First-principles data

O vacancy decorated with H and F near the interface of amorphous HfO₂ on amorphous SiO₂, a-HfO₂ side of interface 1, d = 1.2 Å by TASK (remark: one site in one model; the same calculation in HSE06 missed its lab check) => E_t − E_v (+2/0), a-HfO₂ 2.70 eV
V_O near the a-HfO₂/a-Al₂O₃ interface, z = 1.9 Å into a-HfO₂ (z = 0 at interface 1), bonding neighbors: 3 Hf by HISS (remark: one site in one model; the defect moves or rebonds away from this site; a lower structure may be missing; the same calculation in HSE06 missed its lab check) => E_t − E_v (+2/-2), a-HfO₂ 5.26 eV